Computed values

Q: What does DD-PBE0 on HSE06 geometries give for Be on Si's site next to Mg on Si's site in 4H-SiC (space group P63mc) (4H polytype, charge -1, spin 1/2, on the hexagonal site of Si and the hexagonal site of Si, about C1 symmetry, nucleus: C with 4 Si at 1.88 to 1.91 Å, 2.89 Å from the atom with the most spin) (remark: may be spin-contaminated)?
A: The isotropic ¹³C hyperfine coupling constant is 12.6 MHz, the dipolar part of the ¹³C hyperfine interaction, (A∥ − A_iso)/2 is 9.81 MHz and the ∫(ρ↑ − ρ↓) dV over the atom's Voronoi cell is 0.084 electrons.

Q: What does PBEsol on HSE06 geometries give for lithium at a substitutional site in diamond (C) (charge 0, spin 3/2, about C3v symmetry, nucleus: C with 4 C at 1.49 to 1.55 Å, 4.16 Å from the atom with the most spin, mean of 3 alike)?
A: The isotropic ¹³C hyperfine coupling constant is -3.23 MHz, the dipolar part of the ¹³C hyperfine interaction, (A∥ − A_iso)/2 is 0.90 MHz and the ∫(ρ↑ − ρ↓) dV over the atom's Voronoi cell is 0.013 electrons.